Hf2ZrSeS5 (Cm); r2SCAN meta-GGA; hole mass (harmonic mean over directions) 0.868 m_e; highest zone-centre vibration of the computed cell 394.7 cm⁻¹; energy of mixing from Hf2ZrS6 and Hf2ZrSe6 in the Cm structure 0.619 meV/atom
AsSCl (P63mc); r2SCAN+D3(BJ); hole mass (harmonic mean over directions) 0.978 m_e
Bi$_2$RbNaSe$_4$ (C2, no. 5); r2SCAN meta-GGA (remark: doubtful: two programs disagree under PBEsol); hole mass (harmonic mean over directions) 2.127 m_e
GaBaCsCl$_6$ (P312, no. 149); r2SCAN+SOC (remark: doubtful); hole mass (harmonic mean over directions) 7.678 m_e
Al$_3$P$_2$As (P$\bar{4}$m2, no. 115); TASK; hole mass (harmonic mean over directions) 0.422 m_e
PtK$_2$O$_2$ (Cmc2$_1$, no. 36); DFT (PBEsol) (remark: doubtful); hole mass (harmonic mean over directions) 2.114 m_e
Zn$_6$HgCdSe$_8$ (P3m1, no. 156); r2SCAN meta-GGA; hole mass (harmonic mean over directions) 0.333 m_e
ordered Ga$_{0.8}$In$_{0.2}$As (I$\bar{4}$m2, no. 119); EV93; hole mass (harmonic mean over directions) 0.112 m_e
Cd$_2$PbSnSeTe$_3$ (Pm, no. 6); r2SCAN meta-GGA; hole mass (harmonic mean over directions) 0.661 m_e; highest zone-centre vibration of the computed cell 167.2 cm⁻¹; energy of mixing from Pb2Cd2SeTe3 and Sn2Cd2SeTe3 in the Pm structure -4.000 meV/atom
Zn$_4$Be$_4$S$_5$Se$_3$ (P3m1, no. 156); DFT (PBEsol); hole mass (harmonic mean over directions) 0.422 m_e; shear modulus (Hill average) 41.61 GPa; Young's modulus (Hill average) 106.4 GPa; elastic constant C11 135.4 GPa; elastic constant C12 54.15 GPa
Au$_2$BeSiS$_4$ (I$\bar{4}$, no. 82); r2SCAN+SOC (remark: doubtful); hole mass (harmonic mean over directions) 0.894 m_e
GaBNP (P3m1, no. 156); DFT (PBEsol); hole mass (harmonic mean over directions) 0.392 m_e